DFT results

Within DFT-r2SCAN, a SnIrTm(30-32) slab in P-62m is found to have a work function of 4.01 eV.

Within DFT-r2SCAN, RuCoF6 in R-3 is found to have a shear modulus of 28 GPa and a Young's modulus of 66 GPa.

Within r2SCAN+rVV10, a Pd7Mn3(30-1) slab in C2/m is found to have a work function of 4.67 eV.

Tl4LiF5 in I4/m was studied in r2SCAN+rVV10, where its shear modulus equals 15 GPa and its Young's modulus equals 39 GPa.

The (100) surface of LiPN2 in I-42d was studied in DFT-r2SCAN, where its surface energy equals 2.34 J/m².

Within DFT-r2SCAN, a Zr5Sb3O(10-11) slab in P63/mcm is found to have a surface energy of 1.07 J/m².

Pd5AlP in P4/mmm was studied in DFT-r2SCAN, where its formation energy equals -0.68 eV per atom.

Within DFT-r2SCAN, Ti3Hf2C4 in C2/m is found to have a shear modulus of 153 GPa and a Young's modulus of 366 GPa.